First-principles data

We ran r2SCAN on Ga7BN8 [#8] and found that its κ_L along a at 300 K (BTE, r2SCAN) is 47.06 W/(m·K), its κ_L along b at 300 K (r2SCAN, phonon BTE) is 48.69 W/(m·K), its lattice contribution to the c-axis thermal conductivity at 300 K from Boltzmann transport theory at the r2SCAN level is 46.93 W/(m·K), its thermal-conductivity-weighted median phonon mean free path at 300 K from r2SCAN BTE calculations is 207.7 nm, its isotropic average of the lattice thermal conductivity tensor at 300 K without isotopic disorder (phonon Boltzmann equation, r2SCAN meta-GGA) is 51.71 W/(m·K) and its relative weight of four-phonon processes in the scattering of heat-conducting phonons at 300 K (r2SCAN Boltzmann transport) is 2.5 %. When AlHg2CuTe4 [#121] is calculated with HSE06, the calculated energy band gap is 0.96 eV. When Ga4K4Ge12Si7 [#218] is calculated with r2SCAN, the G-modulus is 47 GPa and the Young's modulus is 114 GPa. When Sn3InAs [#31] is calculated with Meep, on r2SCAN, the WGP ER (λ = 365 nm) is 47.4 dB and the wire-grid transmittance T at λ = 365 nm is 61 %. We ran r2SCAN+rVV10 on Ba3NTe [#194] and found that its K_0 is 30 GPa. We ran r2SCAN+rVV10 on Zn2La5O2 [#46] and found that its G-modulus is 18 GPa and its Young's modulus is 49 GPa. We ran strained cells' levels (r2SCAN, without spin-orbit coupling) on Li2HfTiRh2GeSi [R3m] (temperature: 900, bands: hse06, carriers: holes, doping: 19) and found that its hole deformation potential is 1.7 eV. When MoBO3 [#167] is calculated with r2SCAN, the D_calc is 5.13 g/cc, the energy relative to competing phases is 56 meV atom⁻¹ and the energy of cohesion is 6.23 eV/atom.